Computed values

Calculations on YAcNi2O5 (space group P4/mmm) with r2SCAN linear response, Monte Carlo yield a T_N (linear response) of 402 K.
With DFT (PBE), we obtain for Ir5Sc2SiB2 (space group P4/mbm) a magnetization M of 0.00 μ_B/atom.
With r2SCANh, we obtain for wurtzite-derived Mg2SbN3 a calculated energy band gap of 2.70 eV.
With r2SCAN+U, we obtain for iron sesquioxide (space group R-3) a D_calc of 4.97 g/cm^3 and an E_hull (compound itself excluded from the hull) of 85 meV/atom. When Fe2O3 (R-3c) is measured, the density is 5.12 g/cm³ (given as specific gravity).
With DFT (PBE), we obtain for ordered K1.5Na0.5CrO5 (space group C2/m) (spin polarization neglected) a formation energy per atom of -1.61 eV/atom.
With DFT (r2SCAN), we obtain for NaRhSb (space group P4/nmm) a largest atomic magnetic moment of 0.26 μB, a μ_0M_s of 0.00 T, a magnitude of the spin polarization at the Fermi level of 0.0 % and an energy of the lowest non-ferromagnetic order relative to the ferromagnetic state of -1 meV per magnetic atom.
With the RPA on the volume (on PBE's orbitals), we obtain for CuPN2 (space group I-42d) an equilibrium volume V0 within the random phase approximation (RPA) of 9.63 A^3/atom.
With r2SCAN+U+rVV10 fit to orders, we obtain for Mn4AsCl5 (space group C2/m) (transition: Néel) a Weiss constant from a fit to ordered spin states of -279 K, a magnon band width W_mag (fit to spin configurations) of 19 meV and a spin-wave velocity vsw from exchange constants fitted to different magnetic orders of 4.1 km/s.